## Rb4PbO4 (P-1), at 300 K
r2SCAN meta-GGA results
cubic anharmonic force as a percentage of the harmonic force at classical thermal displacements: 25
percent of heat-carrying phonon scattering due to four-phonon processes: 15
percentage contribution of tunneling to thermal conductivity: 33